{"formula": "gas-phase reaction of NiCl₂ with (CH₃)₃CNH₂ giving Ni((CH₃)₃CNH)Cl and HCl", "xc": "collision-limit rate theory on PW6B95-D3(BJ)//ωB97X-D3(BJ)", "remark": "the same calculation in ωB97M-V missed its lab check on rates; no saddle was found, and the real rate may be far lower; the pair may be trapped as a complex", "upper-bound log₁₀[k∞(100 °C)/(cm³ molec⁻¹ s⁻¹)]": -17.7, "upper-bound log₁₀[k∞(200 °C)/(cm³ molec⁻¹ s⁻¹)]": -16.0, "upper-bound log₁₀[k∞(300 °C)/(cm³ molec⁻¹ s⁻¹)]": -14.8, "upper-bound log₁₀[k∞(400 °C)/(cm³ molec⁻¹ s⁻¹)]": -14.0}
{"formula": "a-InGaZnO (In:Ga:Zn = 2:1:3)", "case": "In atom (bonded to 6 O; 3.73 Å from the defect) at interstitial H (charge +1; as a hydroxyl; nearest metals Ga at 2.4 Å, In at 2.5 Å, Zn at 2.6 Å, Zn at 2.7 Å and In at 3.2 Å)", "xc": "r²SCAN", "remark": "such values missed their lab check, which had only other elements; a learned potential made the glass; includes a lasting rearrangement of the glass", "¹¹⁵In quadrupole coupling C_Q (eQV_zz/h) [MHz]": 113, "quadrupolar asymmetry": 0.44}
{"formula": "amorphous Ga-Zn oxide (Ga:Zn = 1:2)", "case": "O atom (bonded to 1 Ga and 3 Zn; 3.46 Å from the defect) at interstitial H (charge -1; as a hydroxyl; nearest metals Ga at 2.4 Å, Zn at 2.4 Å, Zn at 2.5 Å, Zn at 2.6 Å and Zn at 2.7 Å)", "xc": "r²SCAN", "remark": "such values missed their lab check; a learned potential made the glass; metals trap two of the electrons, and in HSE06 such forms are almost never as stable as charge +1", "C_Q(¹⁷O) [MHz]": 1.89, "quadrupolar asymmetry": 0.63}
{"formula": "bare Rh(111) surface", "case": "band of the Rh-C stretch of CH3 bonded to Al and Rh (one mode per cell) at the reacting site after the step AlMe3 → AlMe2* + Me*, A_cell = 1.0 nm²", "xc": "GGA-PBEsol", "remark": "the product may have lower forms", "average interatomic distance in the bonds that stretch [Å]": 2.145}